First-principles data

rhombohedral ZnInGaO4 (space group R3m), Zr_In, ordered model, charge +1, no free-carrier scattering, 1e20 defects/cm³ by PBEsol (partly with r²SCAN force constants) + T-matrix and Boltzmann transport (remark: the same calculation in r2SCAN missed its lab check on dopants that give free carriers; the defect's scattering is probably a little low; the change in the bonds probably reaches beyond the atoms calculated; the real, disordered material conducts heat much less well) => mean phonon-defect scattering rate τ⁻¹ at 0.5 THz from the force-constant perturbation VK alone 0.0024 ns⁻¹, mean phonon-defect scattering rate τ⁻¹ at 1 THz from the force-constant perturbation VK alone 0.037 ns⁻¹, mean phonon-defect scattering rate τ⁻¹ at 1.5 THz from the force-constant perturbation VK alone 0.22 ns⁻¹, mean phonon-defect scattering rate τ⁻¹ at 2 THz from the force-constant perturbation VK alone 1.4 ns⁻¹, mean phonon-defect scattering rate τ⁻¹ at 3 THz from the force-constant perturbation VK alone 15 ns⁻¹, mean phonon-defect scattering rate τ⁻¹ at 4 THz from the force-constant perturbation VK alone 36 ns⁻¹
atomic nitrogen adsorbed as a layer on Rh(211), 1.07 nm² cell by r²SCAN+rVV10//rev-vdW-DF2 (remark: the slab's lower magnetic state isn't used) => E_f per adsorbate at 0.9 nm⁻² (average, referenced to N2(g)) -0.79 eV, E_f per adsorbate at 3.7 nm⁻² (average, referenced to N2(g)) -0.57 eV, E_f per adsorbate at 5.6 nm⁻² (average, referenced to N2(g)) -0.42 eV, E_f per adsorbate at 7.5 nm⁻² (average, referenced to N2(g)) -0.26 eV
transition state for conversion of Rh(CH2CHCH2)(CO)2 and HCl into RhCl(CO)2 and CH3CHCH2 by homogeneous vapor-phase protonolysis, singlet path by ωB97X-D3(BJ) => incipient H–C bond distance 1.45 Å, H–C Mayer bond order (forming bond) 0.33
Gd-doped wurtzite GaN with Gd on 41.7% of cation sites, stress-free, one quasi-random Ga28Gd20N48 cell, uniform polarization reversal through the layered hexagonal structure by r²SCAN (remark: not checked against measurements) => transition-state energy for polarization switching, relative to the initial polar state 204.7 meV per formula unit, energy of the switched state relative to the initial state, with the dopant sites unchanged -8.0 meV per formula unit
bare Pt(111), reaction Hf(NMe2)4 → C8H23HfN4* + H* (by C-H scission; Hf(NMe2)4 = tetrakis(dimethylamido)hafnium) at a full inhibitor layer of trimethoxy(propyl)silane (bound by Si(nPr)(OMe)3 → SiC6H15O3* + ½ H2; 1.8 per nm²), 1.67 nm² cell, gas at 10 Pa by transition-state theory on rev-vdW-DF2//r²SCAN+rVV10 (remark: not checked against measurements; with estimated vibrations) => Arrhenius activation energy referenced to the adsorbed state at 250 °C 0.65 eV, lg(k/s⁻¹) for the reaction starting from the adsorbed state, 250 °C 6.8, log kb (base 10, backward reaction, s⁻¹) at 250 °C 2.7, log10 of the reaction probability per surface collision at 250 °C -9.8
amorphous multicomponent oxide with In, Ga and Zn cations in a mole ratio of 3:2:1, O atom (bonded to 2 In and 1 Ga at 1.91 to 2.11 Å), defect-free, quenched sample 1 by LAK on r²SCAN geometries (remark: such values missed their lab check; a learned potential made the glass) => nuclear quadrupole coupling constant C_Q of ¹⁷O 5.59 MHz
hydroxylated MgO(111), with 13.1 bridging OH per nm², reaction OH* + CF3COOH → O2CCF3* + H2O (surface group's replacement), 0.91 nm² cell by r²SCAN+rVV10 (remark: the saddle covers only a later part of the step; the saddle may be that of another motion) => zero point energy correction to the activation barrier from the path's start 0.00 eV, zero-point correction to ETS, with the separated reactants as the zero of energy -0.02 eV
w-GaN:(Zn,O) with Zn substituting 8.33% of cations and O substituting 8.33% of anions, stress-free, one quasi-random Ga44Zn4N44O4 cell, lowest unconstrained path found for polarization reversal in 48 formula units by HSE06 on r²SCAN+rVV10 geometries (remark: not checked against measurements) => transition-state energy for polarization switching, relative to the initial polar state 103.0 meV per formula unit
aqueous Ge-Si scission with NH2O⁻ as the etching species (Ge(SiH3)(OH)2-SiH3 cluster for SiGe), 3 further explicit waters, etchant at 1 mol/L, associative path by r²SCAN-D4/SMD//B3LYP-D4 (remark: this method missed its lab check; ωB97M-V's barriers for Ge and SiGe are far above those from measured etch rates) => Gibbs energy of activation at 25 °C taken as the largest increase from the reactants or any preceding minimum 89.1 kJ/mol, log10 of the reaction rate per bond in 1/s from the Eyring equation at 25 °C with 1 M etchant -2.8
reaction LuCl2(g) → LuCl(g) + Cl(g) by ωB97M-V//ωB97X-D3(BJ) (remark: not checked against measurements) => dissociation energy at 0 K 4.34 eV
I loss from SiHI2* to give SiHI* and I* on the Si-terminated (210) facet of TiSi (axis convention b < c < a) by r²SCAN+rVV10//rev-vdW-DF2 (remark: not checked against measurements; a bond is so stretched that an adsorbate may be little more than its pieces) => reaction energy with each species adsorbed separately -0.10 eV
gas-phase protolysis Ni(CH2CHCH2)Cp + HCl → NiCpCl + CH3CHCH2 by transition-state theory with Eckart tunneling on r²SCAN-D4//ωB97X-D3(BJ) (remark: the same calculation in ωB97M-V missed its lab check on rates; needs a change of spin, so may be far slower) => log10 of the high-pressure-limit rate constant (cm³ molecule⁻¹ s⁻¹) for the triplet pathway at 100 °C -25.7, log10 of the high-pressure-limit rate constant (cm³ molecule⁻¹ s⁻¹) for the triplet pathway at 200 °C -22.7, log10 of the high-pressure-limit rate constant (cm³ molecule⁻¹ s⁻¹) for the triplet pathway at 300 °C -20.7, log10 of the high-pressure-limit rate constant (cm³ molecule⁻¹ s⁻¹) for the triplet pathway at 400 °C -19.3
the aqueous reaction H3PO4 + SiF(OH)2(OSiF3) → SiF3(OP(O)(OH)2) + SiF(OH)3, undissociated molecules at 1 mol/L in pure water, no explicit solvent by LC-ωPBE-D3(BJ)/SMD//B3LYP-D4 (remark: checked against only a few measurements) => change in Gibbs energy on reaction at 25 °C 20.3 kJ/mol
amorphous multicomponent oxide with In, Ga and Zn cations in a mole ratio of 4:2:3, In atom (bonded to 6 O at 2.11 to 2.42 Å), defect-free, quenched sample 4 by LAK on r²SCAN geometries (remark: such values missed their lab check, which had only other elements; a learned potential made the glass) => C_Q (e²qQ/h) of ¹¹⁵In 261 MHz
β-Si3N4(0001) with 6.0 NH2 and 6.0 NH per nm², C atom (in C5H7O2, which has no bond to the surface; bonded to 3 H and C; one of 2 alike) of reacted acetylacetone (enol) (split into C5H7O2 (with no bond to the surface) and H (on N)), coverage 0.67 per nm² by HSE06 ΔSCF on r²SCAN+rVV10 geometries (remark: its lab check passed, but had no case like this; other products may be lower) => binding energy Eb of the carbon 1s level with respect to the vacuum level of the surface without adsorbates (calibrated to one measured line) 288.95 eV
amorphous SiO2 with 4.1×10¹⁴ OH/cm², inhibitor layer of acetic acid (bound by AcOH + OH* → C2H3O2* + H2O), 1.45 nm² cell by HSE06-D3(BJ)//r²SCAN+rVV10 (remark: r2SCAN+rVV10 missed its lab check on layers' densities and losses; one patch of a glass that a learned potential made; the slab has a lower form) => saturation packing density, limited by available sites or by a loss of over 0.5 eV in energy gain relative to the first molecule 3.4 molecules per nm²
SrTiO3 in the perovskite structure with 1 Y and 1 F substituting for Ti and O, respectively, per 4 f.u., lowest arrangement found, stress-free, space group P1 by r²SCAN+rVV10 (remark: not checked against measurements) => maximum O displacement from the ideal position 0.67 Å, maximum F displacement from the ideal position 0.57 Å
O-covered TiN(111) (1 ML O in the sites the next N layer would occupy), 1/3 of the O carrying H, reaction O-H* + HfCl4 → O-HfCl3* + HCl at a full inhibitor layer of trimethoxy(propyl)silane (bound by Si(nPr)(OMe)3 + H* → SiC5H13O2* + CH4O; 1.8 per nm²), 1.62 nm² cell by rev-vdW-DF2//r²SCAN+rVV10 (remark: not checked against measurements; other bonds change too; the separated products may be too high) => reaction energy to the fully separated products, referenced to the separated reactants -0.42 eV
gaseous Zr(NMe2)(OH)2, name: (dimethylamido)dihydroxozirconium by binary-encounter-Bethe (BEB) theory on Hartree-Fock orbitals with an ωB97M-V threshold (remark: not checked against measurements; Hartree-Fock's electronic state may differ from DFT's) => total EI cross section (8 eV) 0.521 Å², total EI cross section (10 eV) 1.08 Å², total EI cross section (12 eV) 1.73 Å², total EI cross section (15 eV) 3.12 Å², total EI cross section (20 eV) 6.30 Å², total EI cross section (30 eV) 11.0 Å²
surface reaction PF(ads) → F(ads) + P(ads) on Mo(110) by RPBE//rev-vdW-DF2 => activation barrier relative to the adsorbed reactant 0.58 eV
ZB GaAs, P_Ga, net spin 0 μB at charge +2 and 1 μB at charge +1 by r²SCAN (remark: such energies were too low in their lab check) => vertical PL energy, conduction band electron captured by the defect at q = +2 0.35 eV, vertical photoionization energy for electron emission from charge state +1 0.71 eV, vertical transition energy for radiative hole capture, initial charge state +1 0.25 eV, vertical photoionization energy for hole emission from charge state +2 0.61 eV
Lu-doped wurtzite AlN with Lu on 33.3% of cation sites, (0001) film at 0% biaxial strain, one quasi-random Al32Lu16N48 cell, single domain by GGA-PBEsol (remark: not checked against measurements) => elastic modulus C11 269 GPa, elastic modulus C12 136 GPa, elastic modulus C13 125 GPa, elastic modulus C33 209 GPa, elastic modulus C44 84 GPa
amorphous multicomponent oxide with In, Ga and Zn cations in a mole ratio of 3:1:2, O atom (bonded to 1 In, 1 Ga and 2 Zn; to 1 In, 1 Ga and 1 Zn without the defect; 2.77 Å from the defect) at an O vacancy holding two H (charge +2; as one H on metal and a hydroxyl; the missing O was bonded to 1 In, 1 Ga and 2 Zn; nearest metals Zn at 1.7 Å, Ga at 2.0 Å, Zn at 2.1 Å, In at 3.0 Å and Ga at 3.4 Å) by r²SCAN (remark: such values missed their lab check; a learned potential made the glass; includes a lasting rearrangement of the glass) => nuclear quadrupole coupling constant C_Q of ¹⁷O -2.45 MHz, quadrupolar asymmetry parameter ηQ 0.55
bare Cu(111) slab, Cl atom (in Cl3Si; bonded to Si; one of 2 alike) of reacted SiCl4 (split into Cl3Si (on Cu) and Cl (on Cu)), coverage 1.14 per nm² by RPBE ΔSCF on r²SCAN+rVV10 geometries (remark: its lab check passed, but had no case like this; other products may be lower) => binding energy Eb of the chlorine 2p3/2 level with respect to the Fermi energy after calibration to one experimental line 199.00 eV
reaction SiH2(CO)(g) + e⁻ → SiH(CO)(g) + H⁻(g) by PBE0-D3(BJ)//ωB97X-D3(BJ) (remark: not checked against measurements) => thermochemical threshold at 0 K 2.25 eV
initially bare W(110), after adsorbing 14.2 O per nm², 0.85 nm² cell by RPBE//r²SCAN+rVV10 (remark: r2SCAN+rVV10 missed its lab check on level shifts) => work function 6.05 eV, modification-induced work function change, ΔΦ 1.41 eV
the gas-phase dissociative electron attachment e⁻ + In(OH)2 → In(OH)⁻ + OH by r²SCAN-D4//ωB97X-D3(BJ) (remark: not checked against measurements) => thermochemical threshold at 0 K 1.66 eV
PF3* -> PF2* + F* on δ-Ni2Si(100) with Ni termination, in the b < a < c setting by harmonic transition-state theory on optB88-vdW//rev-vdW-DF2 (remark: the same calculation in rev-vdW-DF2 missed its lab check on barriers) => log10 of the forward rate constant in s⁻¹ at 200 °C 0.8, log10 of the forward rate constant in s⁻¹ at 300 °C 2.9, log10 of the forward rate constant in s⁻¹ at 400 °C 4.4, log10 kb (s⁻¹ per site, unit coverages) at 300 °C 1.9, log10 of the probability of reaction per surface impingement from the gas at 300 °C -0.3
the gas-phase dissociative ionization e⁻ + GeH2(vinyl) → GeH2⁺ (as loosely held pieces) + C2H3 + 2 e⁻ by r²SCAN-D4//ωB97X-D3(BJ) (remark: not checked against measurements) => thermochemical threshold at 0 K 11.51 eV
Si0.5Ge0.5(100), with OH on each dimer's Si and H on its Ge, on alternate sides of the row, etch step (*Ge)(*GeH)(*Si)Si(OH) + HF(g) + H2O(g) → (*Ge)(*GeH)SiF(OH) + *SiH + H2O(g) (HF breaking the Si-Si back bond, with H2O as the proton's relay), at the Si that starts bonded to O at 1.66, Si at 2.36, Ge at 2.40 and Ge at 2.47 Å, whose 2.36 Å bond breaks, 1.22 nm² cell by r²SCAN+rVV10 (remark: not checked against measurements; one random arrangement of the alloy; other bonds change too) => E_rxn (non-interacting products minus non-interacting reactants) -1.05 eV, reaction energy before product desorption (relative to isolated reactants) -1.55 eV, desorption energy of the gas-phase product 0.50 eV
hexagonal Ti2InC (space group P63/mmc), r2SCAN structure by LAK => (ρ₀λ)_a, constant mean free path 14.3 ×10⁻¹⁶ Ω m², ρ₀λ product along c (constant mean free path approximation) 77.7 ×10⁻¹⁶ Ω m², resistivity scaling figure of merit ρλ (constant-λ approximation, from orientation-averaged σ) 19.6 ×10⁻¹⁶ Ω m²
amorphous Al2O3 with 7.2×10¹⁴ OH/cm², (tert-butyl)(dimethylamino)dimethylsilane adsorbed, 1.11 nm² cell, gas at 10 Pa by transition-state theory on optB88-vdW//r²SCAN+rVV10 (remark: not checked against measurements; one patch of a glass that a learned potential made; the slab has a lower form) => base-10 logarithm of the equilibrium fractional coverage of the intact adsorbate at 250 °C, without reactions -3.7